First-principles data

amorphous-phase InGaZnO4, Zn atom (bonded to 4 O at 1.89 to 2.14 Å), defect-free quenched configuration #6
functional: r2SCAN
remark: such values missed their lab check; a learned potential made the glass
quadrupole coupling C_Q of ⁶⁷Zn: 20.3 MHz
field-gradient asymmetry η: 0.45